Simulation summary

Formula	Space group	Case	Theory	Remark	Result
In₆NP₄As	R3, #146	(0001) biaxial strain, ε = -2%	DFT-HSE06	-	theoretical band gap 0.51 eV
Ni₃InSn₂	P6/mmm, #191	+3% (0001) biaxial strain, out-of-plane dimension fixed	DFT-r2SCAN	-	theoretical band gap 0.00 eV
Ga₄AlAs₃Sb₂	R3m, #160	+2.4% (101̄0) biaxial strain, out-of-plane dimension fixed	HISS	-	theoretical band gap 0.43 eV
Ar	Pm3̄n, #223	-	HSE06+D3	without LO-TO splitting	highest zone-center phonon frequency 87 cm⁻¹
Ga4PAs2Sb	P-4m2	-	DFT-HSE06	-	theoretical band gap 1.18 eV
Pt₂SSe	P4̄m2, #115	ε_[110] = -2%, uniaxial	DFT-HSE06	-	volume 20.0 Å³ per atom
CdPbSTe	Pmm2, #25	-	DFT-HSE06	-	theoretical smallest direct gap 0.724 eV; shear modulus (Hill average) 15.28 GPa; Young's modulus (Hill average) 39.39 GPa; Poisson's ratio (Hill average) 0.288; longitudinal speed of sound in a polycrystal 2.803 km/s; transverse speed of sound in a polycrystal 1.528 km/s
Zn₂GeO₄	I4̄2m, #121	-	AFQMC	-	cohesive energy 4.303 eV/atom
In₂Ga₃P₄Sb	R3m, #160	-	DFT-PBEsol	-	theoretical band gap 0.00 eV
In₃Ga₂Al₂As₇	I4̄m2, #119	-	PET-OMAD-S (machine-learned potential)	-	bulk modulus 59 GPa
Pd₂PtTe₃Se₃	R3, #146	-	TM	-	density of states within about 0.4 eV of the Fermi level 0.411 states/eV per atom; energy of mixing from PdTeSe and PtTeSe in the P3m1 structure 2.410 meV/atom
Zr2MnB4	Immm	-	PBEsol+DMFT	-	largest lasting moment of a d shell in the paramagnet 1.968 μB; largest instantaneous moment of a d shell 2.705 μB; mass enhancement of the quasiparticles 3.491